DFT results

When SnWO5 [Pmc21] is calculated with DFT (r2SCAN), the unit cell dimension a is 3.436 Å, the cell length c is 5.436 Å, the mass density is 5.750 g/cm³, the mean distance to the closest neighbouring atom is 1.844 Å and the average distance between W and its 4 nearest neighbours is 1.803 Å.
We ran DFT-PBEsol on Cd substituting for Ga (site 3 of 5) in Ga5AlP6 [P3m1] (1 in 15) and found that its unit cell dimension a is 3.842 Å, its cell length c is 19.09 Å, its doped-site bond distance d_avg, averaged over the 4 nearest neighbours is 2.500 Å and its relative change in mean atomic volume is 1.012 %.
We ran DFT-PBEsol on trigonal Ta2NbWC4 [P3m1] and found that its unit cell dimension a is 3.108 Å and its cell length c is 10.52 Å.
When a Sb atom occupying a Ge lattice site (site 3 of 9) in monoclinic Ge9Si [Cm] (1-in-27 replacement) is calculated with DFT (LDA), the unit cell dimension a is 6.942 Å, the cell length b is 4.005 Å, the cell length c is 16.36 Å, the doped-site bond distance d_avg, averaged over the 4 nearest neighbours is 2.617 Å and the relative change in mean atomic volume is 2.273 %.
When a B atom occupying a N lattice site (site 4 of 4) in hexagonal WMo7N8 [P-6m2] (3.12% B substitution) is calculated with DFT-PBEsol, the unit cell dimension a is 2.838 Å, the cell length c is 22.65 Å, the doped-site bond distance d_avg, averaged over the 6 nearest neighbours is 2.177 Å and the relative change in mean atomic volume is 0.347 %.
When Mg substituting for Zn (next to 5 Pt and 1 Zn) in Pt3Zn3Ge2 [Pm] (16.7% Mg) is calculated with DFT-PBEsol, the unit cell dimension a is 5.388 Å, the cell length b is 4.163 Å, the cell length c is 5.543 Å, the doped-site bond distance d_avg, averaged over the 6 nearest neighbours is 2.697 Å and the relative change in mean atomic volume is -0.377 %.
We ran rev-vdW-DF2 on monoclinic WMo3Se4Te4 [Pm] and found that its unit cell dimension a is 5.916 Å, its cell length b is 3.420 Å, its cell length c is 13.63 Å and its lattice angle β of the conventional cell is 90.02 degrees.
When Mo substituting for Mn in VMn [Pm-3m] (12.5% Mo) is calculated with DFT-PBE, the unit cell dimension a is 2.903 Å, the doped-site bond distance d_avg, averaged over the 8 nearest neighbours is 2.541 Å and the relative change in mean atomic volume is 3.277 %.